Simulation summary

gaseous FeCl, name: iron monochloride / ωB97M-V//ωB97X-D3(BJ) / Fe 4s share of the extra electron's orbital in the relaxed anion 70 % / Fe 3d share of the extra electron's orbital in the relaxed anion 23 % / share of the extra electron's orbital in the relaxed anion that lies outside the free atoms' occupied shells 5 % / root-mean-square radius of the extra electron's orbital in the relaxed anion 1.9 Å